Computed values

r2SCAN+rVV10 + transition-state theory with a kT/h prefactor run on regular Si-Si bond site in the near-interface region of SiO2 on (001)-oriented Si0.75Ge0.25 pseudomorphically strained to Si, 1.5 Å into the Si0.75Ge0.25 from interface 1, total charge 0, reaction: Si-Si + H2O → Si-OH + H-Si (remark: one path at one site in one model; a route with other bond changes is lower; HSE06 and r2SCAN have different tops; not checked against measurements) finished: lg(k_f/s⁻¹), ZPE-corrected, at 125 °C = -26.1, lg(k_f/s⁻¹), ZPE-corrected, at 400 °C = -10.0, log10(k_rev/s⁻¹) with zero-point energy correction at 125 °C = -27.8, log10(k_rev/s⁻¹) with zero-point energy correction at 400 °C = -11.0
PBEsol on rescaled r2SCAN geometries run on iridium monosilicide (IrSi) (No. 62), iodine trapped by the silicon vacancy, I adjacent to 6 Ir and 4 Si, including the cost of creating the vacancy, HI as I source with H2 as by-product, elemental reservoir for the removed Si (remark: not checked against measurements) finished: heat of solution without zero-point correction = 3.94 eV, ZPE-corrected solution energy (ZPE from r2SCAN) = 3.96 eV
r2SCAN+rVV10 run on bilayer of GaSe-type GaInTe2 (Te-In-Ga-Te from the bottom) on GaSe-type GaInTe2 (Te-Ga-In-Te from the bottom) in AbbA CbbC stacking, site letters run upward through the stack, cations lowercase and anions uppercase (remark: not checked against measurements) finished: calculated electronic band gap = 1.31 eV
r2SCAN+rVV10 run on W(110), with half a layer of O in threefold hollows (2×1), surface W atom (bonded to 2 O, H and 10 W; 1.2 Å below the adsorbate-free surface's top heavy atom; one of 2 alike) beside the adsorbed product of the step H2 → H* + H* (H2 dissociates at a bond to H), coverage 0.88 per nm² (remark: the product may have lower forms) finished: smallest bond length d(W–O) = 2.03 Å, W-O bond length (max) = 2.09 Å, bonded W–H distance = 2.11 Å, min. W-W bond distance = 2.66 Å, longest W-W bond distance = 3.21 Å
HSE06 on r2SCAN geometries run on GaP (space group F-43m) doped with 7.7×10²⁰ cm⁻³ In occupying 3.12% of the Ga sublattice, non-SOC calculation, ordered array of neutral impurities, host at its undoped r2SCAN lattice constants (remark: not checked against measurements) finished: host-band free-carrier count per dopant = 0.00, calculated energy gap of the pure host crystal = 2.262 eV, calculated gap between occupied and unoccupied bands of the doped supercell at the sampled k-points = 2.248 eV
r2SCAN molecular dynamics run on free monolayer of h-BN, one impact of a neutral 25 eV Cl atom, incident along the normal, on a line that passes 0.71 Å from B at the top and 0.73 Å from N at the top, slab at 0 K, depths below the host's highest atom, negative above it (remark: one trajectory, not a mean) finished: potential energy gain after 0.8 fs = -0.27 eV, potential energy gain after 6.1 fs = -0.39 eV, potential energy gain after 11.5 fs = -0.02 eV, potential energy gain after 16.9 fs = 4.11 eV, potential energy gain after 22 fs = 11.79 eV, potential energy gain after 25.2 fs = 10.65 eV
HSE06 on r2SCAN+rVV10 geometries run on SrTiO3-based perovskite alloy with 4 Ca on the Sr sublattice and 4 Hf on the Ti sublattice per 8 formula units, one SQS realization, zero-stress geometry, s.g. P1 (remark: not checked against measurements) finished: calculated electronic band gap = 4.24 eV
optB86b-vdW on r2SCAN geometries run on Al3 Ru2 (No. 139), Rh_Ru (remark: not checked against measurements) finished: heat of solution of rhodium (references: bulk Rh and bulk Ru) = -0.78 eV
r2SCAN+rVV10 on r2SCAN geometries run on elemental rhodium (Rh) (No. 225), brittle cleavage along a (111) sheet of La solutes occupying Rh lattice sites, Γ_La = 4.0 nm⁻² (1 per 4 primitive 2D cells), cell charge q = 0, cleaved between atomic planes spaced by 2.19 Å (remark: not checked against measurements; r2SCAN probably overstates the clean faces' magnetism) finished: change in unrelaxed cleavage energy per La atom with respect to the pristine crystal = -1.69 eV, critical stress σ_c for rigid cleavage, estimated at the r²SCAN peak-stress opening = 26.6 GPa, relative change in maximum cleavage stress with respect to the pristine crystal, estimated at the separation where the r²SCAN traction peaks = -28.3 %
RPBE run on W diffusion along the coincidence interface of Cu(111) with β-Si3N4(0001), matched at 9:1 surface cells, rotated by 0°, Si3N4 strained by -0.3% and -0.3% (remark: the same calculation in r2SCAN missed its lab check; an idealized interface) finished: Arrhenius activation energy for diffusion along [-101], including any point-defect formation term = 1.73 eV, Arrhenius activation energy for diffusion along [1-21], including any point-defect formation term = 1.73 eV
r2SCAN meta-GGA run on amorphous gallium-zinc oxide (2:1 Ga:Zn), Ga atom (neighbours O at 1.83, 1.86, 1.87 and 1.87 Å; nearest metal Ga at 2.91 Å), sample 3, generated by quenching, no defect introduced (remark: not checked against measurements; a learned potential made the glass) finished: initial-state Ga 1s binding energy relative to the average for gallium in the defect-free film = 0.15 eV
r2SCAN-D4/SMD//B3LYP-D4 run on Si–N scission of a water-solvated silicon nitride cluster (Si(NHSiH3)2(NH2)-NHSiH3) by H3PO4 in combination with the H3O⁺ cation, 3 extra explicit H2O, [preassociated etchant] = 1 M, associative mechanism (remark: this method missed its lab check) finished: ΔG_RC relative to isolated reactants (T = 25 °C) = -30.6 kJ/mol, first transition-state free energy referenced to the reactants at infinite separation (silicon–oxygen bond formation, 25 °C) = 9.9 kJ/mol, free energy of intermediate 1 (adduct) at 25 °C with respect to the separated reactants = -23.0 kJ/mol, relative Gibbs energy of TS2 (hydrogen transfer, 25 °C, separated reactants as zero) = -24.5 kJ/mol, ΔG of the second intermediate vs. separated reactants (adduct, 25 °C) = -43.2 kJ/mol, TS3 free energy vs. free reactants (Si-N bond rupture, 25 °C) = -25.8 kJ/mol
transition-state theory on r2SCAN+rVV10 run on non-crystalline GeS2, one Cl2 molecule, at the migration bottleneck of one glass model, centred 2.57 Å from the nearest atom before gas insertion, tightest contact 2.83 Å from guest Cl to host S (remark: not checked against measurements; a learned potential made the glass; may hold only below about 10^3 Pa; for the intact gas, which may also react with the glass; uncertain by an order of magnitude or more; a real film may be far more permeable) finished: base-10 logarithm of the gas permeability of that cell in mol/(m·s·Pa) at 25 °C in the dilute limit = -26.6
HISS run on an O vacancy near the interface of SiO2 on Si(001) (model 3), 0.1 Å into the amorphous SiO2 from interface 1, total charge 0, reaction: Si-Si + NH3 → Si-NH2 + H-Si (remark: one path at one site in one model; the bonds that change differ from those named; may include a change elsewhere in the stack; not checked against measurements) finished: energy of the initial state with respect to the neutral site plus free NH3 = 0.47 eV, transition-state energy, E_TS, with the bare neutral site and NH3 in the gas phase as the energy zero = 2.16 eV, relative energy of the final state (zero: separated neutral site and NH3 gas molecule) = 0.00 eV
ωB97X-D3(BJ) run on SiH2FI + HF → SiH2F2 + HI TS (protolysis, gas phase), reaction path with 2S+1 = 1 finished: r(Si–I) for the bond being broken = 2.70 Å, Mayer bond order of the breaking Si–I bond = 0.76, r(H–F) for the bond being broken = 1.00 Å, Mayer bond order of the breaking H–F bond = 0.72, r(Si–F) for the bond being formed = 1.97 Å, Mayer bond order of the incipient Si···F bond = 0.47
DFT (PBEsol) run on Hf0.5Zr0.5O2 (polar orthorhombic Pca2₁) doped with Ca on 6.25% of the cation sublattice and charge-balanced by vacancies on 3.12% of O sites, film constrained in plane to the (001) net of the polar phase, biaxially strained by -2%, own lowest-energy orientation, alloy modeled by one Hf15Zr15Ca2O62 SQS (remark: not checked against measurements) finished: shortest cell edge in the pseudocubic setting = 4.939 Å, intermediate pseudocubic lattice constant = 5.144 Å, longest pseudocubic lattice constant = 5.277 Å
optB88-vdW//rev-vdW-DF2 run on MoOCl4 on Mo(110) with 14.3 preadsorbed Al atoms per nm², surface cell area 1.12 nm² (remark: the same calculation in rev-vdW-DF2 missed its lab check on clean surfaces; it may split as it lands) finished: ΔE_ads (negative for stable adsorption) = -4.30 eV
r2SCAN meta-GGA run on missing O atom near the interface of noncrystalline SiO2 with the β-Ga2O3(-201) surface, 1.2 Å into the β-Ga2O3 from interface 2, at a site bonded to 3 Ga + 1 Si, Fermi level at the VBM of β-Ga2O3, against O2 molecules (remark: one site in one model; not checked against measurements) finished: E_f (q = +1) = 4.04 eV, E_f (q = 0) = 6.08 eV
rev-vdW-DF2 run on interstitial H in the subsurface of ferromagnetic Ni(111), 7 H adatoms per cell (14.7 nm⁻²), the most weakly bound one moved to its preferred site between 2.15 and 4.3 Å deep while the rest remain adsorbed finished: lowest of the three vibrational frequencies of H (host atoms fixed) = 791 cm⁻¹, middle of the three vibrational frequencies of H (host atoms fixed) = 809 cm⁻¹, H local vibrational mode (LVM) frequency, highest of three, host frozen = 825 cm⁻¹
HSE06 on r2SCAN geometries run on amorphous gallium-zinc oxide (1:2 Ga:Zn), O atom (bonded to 1 Ga and 3 Zn; 3.14 Å from the defect) at an O vacancy holding two H (charge +2; as one H on metal and a hydroxyl; the missing O was bonded to 1 Ga and 3 Zn; nearest metals Zn at 1.7 Å, Zn at 2.0 Å, Zn at 2.9 Å, Ga at 3.0 Å and Zn at 3.1 Å) (remark: such values missed their lab check; a learned potential made the glass; includes a lasting rearrangement of the glass) finished: ¹⁷O quadrupolar coupling constant C_Q = -3.18 MHz
r2SCAN+rVV10 run on AlN(10-10), with one OH on each top Al and one H on each top N, band of the Al-O stretch of OH bonded to Al and Mo (one mode per cell) at the reacting site after the step O-H* + MoO2Cl2 → O-MoO2Cl* + HCl, 0.9 nm² cell (remark: not checked against measurements; the product may have lower forms) finished: I_IR per cell (E ⊥ surface) = 15 km/mol
LAK on r2SCAN geometries run on P63mc GaN containing 2.7×10²¹ cm⁻³ of Ti_Ga substitutional defects (6.25% of Ga sites), periodic array of neutral dopants, undoped r2SCAN lattice, site symmetry m, no SOC (remark: not checked against measurements; another form is close in energy, and other methods may prefer it; dopant states pin the Fermi level, so the carrier count is an estimate) finished: E_F − E_C (rigid-band approximation, undoped host at the same electron concentration) = 0.459 eV, DOS at the Fermi level in the rigid-band approximation (undoped host, same electron density) = 6.3e+20 per eV per cm³
r2SCAN meta-GGA run on zinc-blende GaAs (F-43m), Ta on Ga's site, net spin 0 μB at charge +2 and 1 μB at charge +1 (remark: such values missed their lab check) finished: luminescence band width at 0 K for capture of an electron by the defect with charge +2 = 0.11 eV
HSE06 on r2SCAN+rVV10 geometries run on Pbcn HfO2, pinned to the (101) surface mesh of the polar phase at +3% biaxial strain, own lowest-energy film orientation (remark: not checked against measurements) finished: E_HOMO − E_HOMO(polar Pca2_1 film), anion-aligned = -0.46 eV, CBM position referenced to the CBM of the polar Pca21 film, using anion alignment = 0.16 eV
r2SCAN+rVV10 with HSE06 band edges + a hydrogenic model with r2SCAN's band mass run on cadmium(II) telluride (CdTe), Br_Te (remark: spin-orbit coupling matters here, and is left out; this method missed its lab check) finished: (+/0) donor level above the valence band = 1.56 eV, donor ionization energy (+/0) = 0.01 eV [experiment: CdTe (F-43m): defect level below the conduction band = 25 meV (for Br, donor, halogen on Te site, electron trap depth, transient EBC), defect level below the conduction band = 0.026 eV (for Br, donor, halogen on Te site, electron trap depth, transient EBC)]
r2SCAN meta-GGA run on hexagonal La2O3 (P-3m1), Al on La's site next to a vacancy of O, charge +2, at a 6-fold site of O, 4-fold site of O and a 4-fold site of O, C1 symmetry, local vibrational mode: the highest of 4 finished: squared amplitude of the normalised mass-weighted eigenvector on one O atom at a distance of 1.81 Å from the defect Al = 0.42, mode kinetic energy fraction on the defect Al = 0.28, squared amplitude of the normalised mass-weighted eigenvector on one O atom at a distance of 1.82 Å from the defect Al = 0.22, angle of the mode eigenvector to the crystallographic c axis at the defect's aluminum atom = 38 deg
r2SCAN+rVV10 run on ZrS2/CuInP2Se6 heterostructure (monolayer on polar monolayer), ZrS2(√3×√3)/polar layer(1×1), interlayer twist 30°, polar layer strained to commensurability, its Cu side at the interface, its dipole toward the interface (remark: not checked against measurements) finished: interlayer binding energy E_b = 17.65 meV/Å², perpendicular distance between facing atomic planes of neighbouring layers = 3.150 Å, ΔV (vacuum above minus vacuum below) = 0.241 V, Δn_e (polar layer → ZrS2) = 4.00 ×10¹² cm⁻²
DFT-LDA run on 6L MoS2 (AbA/CaC/AbA/BcB/CaC/AbA), site letters run upward through the stack, cations lowercase and anions uppercase (remark: not checked against measurements; the LDA lacks long-range dispersion) finished: binding energy per pair of adjacent layers = 12.56 meV/Å²
HSE06-D3(BJ)//r2SCAN+rVV10 with a ωB97M-V cluster correction run on α-cristobalite SiO2(101) surface with 4.9 single silanol groups/nm², reaction Y-O-H* + ZrCl4 → Y-O-ZrCl3* + HCl (next cycle's ligand exchange; following O-H* + YCp3 → O-Y(C5H5)2* + CpH and then O-Y(C5H5)2* + H2O → O-Y(C5H5)(OH)* + CpH and then O-Y(C5H5)(OH)* + H2O → O-Y(OH)2* + CpH; the grafted Y is bonded to three O and one OH of the surface), 1.63 nm² supercell (remark: not checked against measurements; a surface group had already gained or lost an atom, unlike in the equation; includes a rearrangement of the surface; the starting fragment isn't quite the equation's) finished: energy of adsorption of the unreacted species (exothermic taken as negative) = -2.75 eV
RPBE//r2SCAN+rVV10 run on initially bare In0.5Ga0.5As(110), after adsorbing 11.0 Cl per nm², removal of one surface atom as GaCl3(g), 1.46 nm² cell (remark: not checked against measurements; a rebuilt layer, which a real surface needn't reach; an upper bound; the alloy is an ordered stand-in) finished: E_removal (easiest site found, any ligands from the surface) = 0.44 eV
rev-vdW-DF2 run on CH3COOH/TiC(100) (clean surface), 0.82 intact molecules per nm² (remark: the same calculation in r2SCAN+rVV10 missed its lab check) finished: binding energy to the surface (negative if bound) = -0.98 eV
r2SCAN+rVV10 run on 5-atom Mg nanocluster on the Si(100)-(2×1) surface whose dimer atoms are each terminated by one H, unreacted with the surface (remark: this method missed its lab check; a lower flat form between the capping groups may have been missed; a larger cell may hold a lower, longer shape; rests on an intact structure that is metastable against reacting with the surface; the flat form isn't level) finished: heaped or upright form energy, taken relative to the flat-lying form = -0.51 eV